Within transition-state theory with Eckart tunneling on ωB97M-V//ωB97X-D3(BJ), the gas-phase addition WO2Cl2 + HCl → WO(OH)Cl3 (remark: not checked against measurements; part of the path wasn't followed, so the barrier may be higher; may be far slower at low pressure) is found to have a base-10 logarithm of the limiting high-pressure rate constant k∞ in cm³ molecule⁻¹ s⁻¹ at 100 °C of -18.8, a base-10 logarithm of the limiting high-pressure rate constant k∞ in cm³ molecule⁻¹ s⁻¹ at 200 °C of -17.7, a base-10 logarithm of the limiting high-pressure rate constant k∞ in cm³ molecule⁻¹ s⁻¹ at 300 °C of -17.0 and a base-10 logarithm of the limiting high-pressure rate constant k∞ in cm³ molecule⁻¹ s⁻¹ at 400 °C of -16.4.
Within transition-state theory with Eckart tunneling on r2SCAN-D4//ωB97X-D3(BJ), the gas-phase conversion of Ga(CH3)3 to Ga(SiH3)(CH3)2 via silylation by Si2H6 with release of SiH3CH3 (remark: not checked against measurements) is found to have a base-10 logarithm of the limiting high-pressure rate constant k∞ in cm³ molecule⁻¹ s⁻¹ at 100 °C of -32.2, a base-10 logarithm of the limiting high-pressure rate constant k∞ in cm³ molecule⁻¹ s⁻¹ at 200 °C of -28.5, a base-10 logarithm of the limiting high-pressure rate constant k∞ in cm³ molecule⁻¹ s⁻¹ at 300 °C of -26.1 and a base-10 logarithm of the limiting high-pressure rate constant k∞ in cm³ molecule⁻¹ s⁻¹ at 400 °C of -24.3.
the gas-phase conversion of WCl5 to W(SiHCl2)Cl4 via silylation by SiH2Cl2 with release of HCl was studied in transition-state theory with Eckart tunneling on ωB97M-V//ωB97X-D3(BJ) (remark: not checked against measurements; strong spin-orbit coupling is left out), where its base-10 logarithm of the limiting high-pressure rate constant k∞ in cm³ molecule⁻¹ s⁻¹ at 100 °C equals -32.7, its base-10 logarithm of the limiting high-pressure rate constant k∞ in cm³ molecule⁻¹ s⁻¹ at 200 °C equals -28.9, its base-10 logarithm of the limiting high-pressure rate constant k∞ in cm³ molecule⁻¹ s⁻¹ at 300 °C equals -26.3 and its base-10 logarithm of the limiting high-pressure rate constant k∞ in cm³ molecule⁻¹ s⁻¹ at 400 °C equals -24.5.
Within transition-state theory with Eckart tunneling on PBE0-D3(BJ)//ωB97X-D3(BJ), the gas-phase protolysis Al(CH3CH(CH3)O)(CH3)2 + HCl → Al(CH3CH(CH3)O)(CH3)Cl + CH4 (remark: the same calculation in ωB97M-V missed its lab check on rates) is found to have a base-10 logarithm of the limiting high-pressure rate constant k∞ in cm³ molecule⁻¹ s⁻¹ at 100 °C of -13.7, a base-10 logarithm of the limiting high-pressure rate constant k∞ in cm³ molecule⁻¹ s⁻¹ at 200 °C of -13.8, a base-10 logarithm of the limiting high-pressure rate constant k∞ in cm³ molecule⁻¹ s⁻¹ at 300 °C of -13.8 and a base-10 logarithm of the limiting high-pressure rate constant k∞ in cm³ molecule⁻¹ s⁻¹ at 400 °C of -13.7.
Within transition-state theory with Eckart tunneling on PW6B95-D3(BJ)//ωB97X-D3(BJ), the gas-phase reaction Ru(cyclo[CHCHCHCHN])(EtCp) + Si(OH)4 → Ru(OSi(OH)3)(EtCp) + cyclo[CHCHCHCHNH] (second reactant: a molecular model of a silanol, in a model with no Si-H; surface modeled: silica) (remark: not checked against measurements) is found to have a base-10 logarithm of the limiting high-pressure rate constant k∞ in cm³ molecule⁻¹ s⁻¹ at 100 °C of -28.3, a base-10 logarithm of the limiting high-pressure rate constant k∞ in cm³ molecule⁻¹ s⁻¹ at 200 °C of -25.7, a base-10 logarithm of the limiting high-pressure rate constant k∞ in cm³ molecule⁻¹ s⁻¹ at 300 °C of -24.0 and a base-10 logarithm of the limiting high-pressure rate constant k∞ in cm³ molecule⁻¹ s⁻¹ at 400 °C of -22.7.
Within transition-state theory with Eckart tunneling on ωB97M-V//ωB97X-D3(BJ), the ligand-exchange pathway from NbBr5 + AlH3 to NbHBr4 + AlH2Br in the gas phase (remark: not checked against measurements; in ωB97M-V at 300 °C it's limited by collisions, so only an upper bound; overstated, as the saddle lies below the reactants) is found to have a base-10 logarithm of the limiting high-pressure rate constant k∞ in cm³ molecule⁻¹ s⁻¹ at 100 °C of -9.4, a base-10 logarithm of the limiting high-pressure rate constant k∞ in cm³ molecule⁻¹ s⁻¹ at 200 °C of -9.3, a base-10 logarithm of the limiting high-pressure rate constant k∞ in cm³ molecule⁻¹ s⁻¹ at 300 °C of -9.3 and a base-10 logarithm of the limiting high-pressure rate constant k∞ in cm³ molecule⁻¹ s⁻¹ at 400 °C of -9.3.
Within transition-state theory with Eckart tunneling on ωB97M-V//ωB97X-D3(BJ), the gas-phase conversion of GeCl4 to GeCl3SiH3 via silylation by SiH4 with release of HCl (remark: not checked against measurements) is found to have a base-10 logarithm of the limiting high-pressure rate constant k∞ in cm³ molecule⁻¹ s⁻¹ at 100 °C of -46.7, a base-10 logarithm of the limiting high-pressure rate constant k∞ in cm³ molecule⁻¹ s⁻¹ at 200 °C of -39.5, a base-10 logarithm of the limiting high-pressure rate constant k∞ in cm³ molecule⁻¹ s⁻¹ at 300 °C of -34.7 and a base-10 logarithm of the limiting high-pressure rate constant k∞ in cm³ molecule⁻¹ s⁻¹ at 400 °C of -31.3.
MoOCl4 + HI → Mo(OH)Cl4I (addition, gas phase) was studied in transition-state theory with Eckart tunneling on ωB97M-V//ωB97X-D3(BJ) (remark: not checked against measurements; may be far slower at low pressure), where its base-10 logarithm of the limiting high-pressure rate constant k∞ in cm³ molecule⁻¹ s⁻¹ at 100 °C equals -30.7, its base-10 logarithm of the limiting high-pressure rate constant k∞ in cm³ molecule⁻¹ s⁻¹ at 200 °C equals -27.1, its base-10 logarithm of the limiting high-pressure rate constant k∞ in cm³ molecule⁻¹ s⁻¹ at 300 °C equals -24.7 and its base-10 logarithm of the limiting high-pressure rate constant k∞ in cm³ molecule⁻¹ s⁻¹ at 400 °C equals -23.0.
Within transition-state theory with Eckart tunneling on PW6B95-D3(BJ)//ωB97X-D3(BJ), the gas-phase reaction Hf(CH3)2Cp2 + SiCl(OSiH3)3 → Hf(CH3)Cp2Cl + Si(CH3)(OSiH3)3 (second reactant: a molecular model of a chloride; surface modeled: silica) (remark: not checked against measurements; part of the path wasn't followed, so the barrier may be higher) is found to have a base-10 logarithm of the limiting high-pressure rate constant k∞ in cm³ molecule⁻¹ s⁻¹ at 100 °C of -33.0, a base-10 logarithm of the limiting high-pressure rate constant k∞ in cm³ molecule⁻¹ s⁻¹ at 200 °C of -29.9, a base-10 logarithm of the limiting high-pressure rate constant k∞ in cm³ molecule⁻¹ s⁻¹ at 300 °C of -27.9 and a base-10 logarithm of the limiting high-pressure rate constant k∞ in cm³ molecule⁻¹ s⁻¹ at 400 °C of -26.4.
the gas-phase reaction Mo(cyclo[CH2CHCHCHCHCHCH])(CO)2 + C6H5OH → MoH(cyclo[CH2CHCHCHCHCHCH])(OC6H5)(CO)2 (second reactant: a molecular model of a phenolic hydroxyl; surface modeled: an oxidised carbon mask, or a resist) was studied in transition-state theory with Eckart tunneling on PBE0-D3(BJ)//ωB97X-D3(BJ) (remark: not checked against measurements), where its base-10 logarithm of the limiting high-pressure rate constant k∞ in cm³ molecule⁻¹ s⁻¹ at 100 °C equals -15.8, its base-10 logarithm of the limiting high-pressure rate constant k∞ in cm³ molecule⁻¹ s⁻¹ at 200 °C equals -15.9, its base-10 logarithm of the limiting high-pressure rate constant k∞ in cm³ molecule⁻¹ s⁻¹ at 300 °C equals -15.9 and its base-10 logarithm of the limiting high-pressure rate constant k∞ in cm³ molecule⁻¹ s⁻¹ at 400 °C equals -15.8.
the gas-phase silylation SiH(CH3)3 + Si2H6 → CH3Si(CH3)2SiH3 + SiH4 was studied in transition-state theory with Eckart tunneling on r2SCAN-D4//ωB97X-D3(BJ) (remark: not checked against measurements), where its base-10 logarithm of the limiting high-pressure rate constant k∞ in cm³ molecule⁻¹ s⁻¹ at 100 °C equals -50.0, its base-10 logarithm of the limiting high-pressure rate constant k∞ in cm³ molecule⁻¹ s⁻¹ at 200 °C equals -42.5, its base-10 logarithm of the limiting high-pressure rate constant k∞ in cm³ molecule⁻¹ s⁻¹ at 300 °C equals -37.6 and its base-10 logarithm of the limiting high-pressure rate constant k∞ in cm³ molecule⁻¹ s⁻¹ at 400 °C equals -34.1.
the bimolecular gas-phase abstraction step H + VCl4 → VCl3 + HCl was studied in transition-state theory with Eckart tunneling on ωB97M-V//ωB97X-D3(BJ) (remark: not checked against measurements), where its base-10 logarithm of the limiting high-pressure rate constant k∞ in cm³ molecule⁻¹ s⁻¹ at 100 °C equals -12.4, its base-10 logarithm of the limiting high-pressure rate constant k∞ in cm³ molecule⁻¹ s⁻¹ at 200 °C equals -11.9, its base-10 logarithm of the limiting high-pressure rate constant k∞ in cm³ molecule⁻¹ s⁻¹ at 300 °C equals -11.6 and its base-10 logarithm of the limiting high-pressure rate constant k∞ in cm³ molecule⁻¹ s⁻¹ at 400 °C equals -11.3.
the protonolysis reaction Pt(CH2CHCH2)2(g) + HCl(g) → Pt(CH2CHCH2)Cl(g) + CH3CHCH2(g) was studied in transition-state theory with Eckart tunneling on PBE0-D3(BJ)//ωB97X-D3(BJ) (remark: the same calculation in ωB97M-V missed its lab check on rates; a lower saddle may exist), where its base-10 logarithm of the limiting high-pressure rate constant k∞ in cm³ molecule⁻¹ s⁻¹ at 100 °C equals -22.0, its base-10 logarithm of the limiting high-pressure rate constant k∞ in cm³ molecule⁻¹ s⁻¹ at 200 °C equals -20.1, its base-10 logarithm of the limiting high-pressure rate constant k∞ in cm³ molecule⁻¹ s⁻¹ at 300 °C equals -18.8 and its base-10 logarithm of the limiting high-pressure rate constant k∞ in cm³ molecule⁻¹ s⁻¹ at 400 °C equals -17.9.
Within transition-state theory with Eckart tunneling on PBE0-D3(BJ)//ωB97X-D3(BJ), the gas-phase oxidative addition IrCl(CO)2 + NH3 → IrH(NH2)Cl(CO)2 (remark: the same calculation in ωB97M-V missed its lab check on rates; may be far slower at low pressure; the pair may be trapped as a complex) is found to have a base-10 logarithm of the limiting high-pressure rate constant k∞ in cm³ molecule⁻¹ s⁻¹ at 100 °C of -15.7, a base-10 logarithm of the limiting high-pressure rate constant k∞ in cm³ molecule⁻¹ s⁻¹ at 200 °C of -15.3, a base-10 logarithm of the limiting high-pressure rate constant k∞ in cm³ molecule⁻¹ s⁻¹ at 300 °C of -15.0 and a base-10 logarithm of the limiting high-pressure rate constant k∞ in cm³ molecule⁻¹ s⁻¹ at 400 °C of -14.7.
Within transition-state theory with Eckart tunneling on r2SCAN-D4//ωB97X-D3(BJ), the gas-phase silylation WH2Cp2 + SiH4 → WH(SiH3)Cp2 + H2 (remark: not checked against measurements) is found to have a base-10 logarithm of the limiting high-pressure rate constant k∞ in cm³ molecule⁻¹ s⁻¹ at 100 °C of -40.5, a base-10 logarithm of the limiting high-pressure rate constant k∞ in cm³ molecule⁻¹ s⁻¹ at 200 °C of -34.9, a base-10 logarithm of the limiting high-pressure rate constant k∞ in cm³ molecule⁻¹ s⁻¹ at 300 °C of -31.2 and a base-10 logarithm of the limiting high-pressure rate constant k∞ in cm³ molecule⁻¹ s⁻¹ at 400 °C of -28.6.
Within transition-state theory with Eckart tunneling on PBE0-D3(BJ)//ωB97X-D3(BJ), the gas-phase reaction MoCl5 + SiH(OSiH3)3 → Mo(Si(OSiH3)3)Cl4 + HCl (second reactant: a molecular model of a hydride; surface modeled: silica) (remark: not checked against measurements; another of the model's groups binds in the highest saddle, which may lie too low) is found to have a base-10 logarithm of the limiting high-pressure rate constant k∞ in cm³ molecule⁻¹ s⁻¹ at 100 °C of -24.3, a base-10 logarithm of the limiting high-pressure rate constant k∞ in cm³ molecule⁻¹ s⁻¹ at 200 °C of -22.6, a base-10 logarithm of the limiting high-pressure rate constant k∞ in cm³ molecule⁻¹ s⁻¹ at 300 °C of -21.4 and a base-10 logarithm of the limiting high-pressure rate constant k∞ in cm³ molecule⁻¹ s⁻¹ at 400 °C of -20.5.